Calculated properties

Crystal  Space group  System  Method  Remark  Result
orthorhombic CaCuIn$_{2}$(0 1 0) slab  Cmcm  16.0 Å film  MACE-MPA-0 (machine-learned potential)  -  E$_{surf}$ 0.62 J/m²
trigonal TaNb$_{2}$MoC$_{2}$  P3m1  Mn$_{Ta}$, 1 in 4  HSE06  -  energy of substitution 2.05 eV
ScCl2Br  C2/m  -  PET-MAD-S 1.6+D3(BJ) (machine-learned potential)  -  formation enthalpy -2.40 eV/atom
cubic KRbU$_{2}$O$_{6}$  Fm-3m  -  HSE06  doubtful  theoretical largest energy gap near the Fermi level 3.445 eV
rhombohedral Rh$_{3}$Sn$_{4}$(10-11) slab  R-3m  7.0 Å film  HSE06  -  average DOS within approximately ±0.2 eV of the Fermi level 0.452 states/eV per atom
tetragonal HfMoN  P4/nmm  -  PBEsol  without LO-TO splitting  highest-frequency Γ mode without LO–TO splitting 591 cm^-1
Ga2S2Se  I41md  neutral Ga vacancy, 40-atom cell, from the pure elements  r2SCAN+D4  doubtful: it includes the strain energy of another functional's geometry  defect formation energy 3.85 eV
monoclinic In$_{2}$AlGa$_{3}$P$_{6}$  Cm  -  HSE06  -  theoretical energy gap 1.22 eV
hexagonal PuCoAl  P-62m  In$_{Al}$, 16.7% In  PBEsol  doubtful  unit-cell parameter a 6.661 Å; unit cell dimension c 3.950 Å; mean distance between the dopant and its 12 nearest neighbours 2.928 Å; ΔV/V (per-atom volumes) 2.604 %
tetragonal Mg$_{2}$Pd$_{4}$Pt$_{2}$B  I4/mmm  -  LDA  -  average DOS within approximately ±0.4 eV of the Fermi level 0.511 states/eV per atom
rhombohedral InAl$_{6}$Sb$_{7}$  R3m  Si$_{Sb}$ (site 2 of 7), 14.3% Si  HSE06  -  theoretical largest energy gap near the Fermi level 0.889 eV; theoretical highest occupied to lowest unoccupied eigenvalue gap 0.000 eV
HfPd$_{3}$  -  slab cut parallel to the (0001) plane, about 12 Å thick  r2SCAN  -  WF 4.92 eV
tetragonal W$_{2}$B  I4/mcm  -  PBEsol  -  average DOS within approximately ±0.4 eV of the Fermi level 0.546 states/eV per atom
hexagonal BaSr  P6$_{3}$/mmc  K$_{Ba}$, 1 in 18  HSE06  -  average DOS within approximately ±0.4 eV of the Fermi level 1.247 states/eV per atom
monoclinic Sr$_{2}$ScBiO$_{6}$  P2$_{1}$/c  -  SCAN+rVV10  doubtful: it includes the strain energy of another functional's geometry  formation enthalpy -2.74 eV/atom
trigonal HfNb$_{2}$C$_{3}$(10-10) slab  P-3m1  8.3 Å film  PBEsol  -  average DOS within approximately ±0.2 eV of the Fermi level 0.377 states/eV per atom
tetragonal W$_{3}$RuIr$_{2}$(1 0 1) slab  P4/mmm  5.4 Å film  PBEsol  -  average DOS within approximately ±0.2 eV of the Fermi level 0.836 states/eV per atom
WTa2CN2  P3m1  point defect Ta_W^0, 24-atom host supercell, chemical potentials taken from the elemental phases  AM05  doubtful: it includes the strain energy of another functional's geometry  defect formation energy -0.90 eV
LaY2Ni4Zn2  C2/m  -  r2SCAN  -  average volume per atom 18.1 Å^3/atom
Sc$_{4}$Pt$_{2}$CuZn  -  slab cut parallel to the (11-20) plane, about 9 Å thick ({110} on the underlying cubic axes), with Ni for the outermost Cu  WC  -  WF 3.01 eV
monoclinic Pd$_{3}$Ni$_{5}$Ge$_{4}$  Pm  neutral V$_{Ni}$ (next to 5 Ge, 4 Ni and 4 Pd), 24-atom cell  r2SCAN  -  mean outward displacement of first-shell atoms from the defect site -0.031 Å; maximum atomic displacement in the host lattice 0.160 Å
monoclinic VSe$_{2}$  C2/m  -  rev-vdW-DF2  -  average DOS within approximately ±0.4 eV of the Fermi level 0.600 states/eV per atom
O3-NaTiS2  R-3m  (11-20) surface, 6.9 Å film  HSE06  doubtful: it includes the strain energy of another functional's geometry  E$_{surf}$ 0.51 J/m²
Sc5Ir6Sn  C2/m  Nb substituting for Sc (site 2 of 3), 1 in 10  AM05  -  average DOS within approximately ±0.4 eV of the Fermi level 0.346 states/eV per atom
hexagonal MoNi$_{5}$  P-62m  -  PET-OMat-S (machine-learned potential)  -  formation enthalpy -0.06 eV/atom
hexagonal BaCuBi  P-6m2  Ag$_{Cu}$, 1 in 8  LDA  -  energy of substitution -0.26 eV
orthorhombic CrMoRu$_{6}$Al$_{4}$  Amm2  -  r2SCAN  -  average DOS within approximately ±0.4 eV of the Fermi level 0.447 states/eV per atom; spin polarization near the Fermi level 25.29 %; maximum local spin moment 2.364 Bohr magnetons; mixing enthalpy with respect to Cmmm CrRu$_{3}$Al$_{2}$ and Cmmm MoRu$_{3}$Al$_{2}$ -23.44 meV/atom
rhombohedral MgCrO$_{3}$(0001) slab  R-3  9.1 Å film  LDA  -  magnetic moment per atom 0.40 μB/atom
orthorhombic Ti$_{5}$In(0 1 0) slab  Amm2  5.9 Å film  HSE06  doubtful: it includes the strain energy of another functional's geometry  E$_{surf}$ 1.69 J/m²
triclinic MgMnVP$_{2}$O$_{8}$F$_{2}$  P-1  neutral v$_{O}$ (site 4 of 4), 30-atom cell, from the pure elements  vdW-DF-cx  doubtful: it includes the strain energy of another functional's geometry  defect formation energy 4.14 eV
orthorhombic ZrTi$_{5}$O$_{8}$  Cmmm  -  PBEsol  -  average volume per atom 10.1 Å^3/atom
B1 CdO  -  -  SCAN  -  average DOS within approximately ±0.4 eV of the Fermi level 0.194 states/eV per atom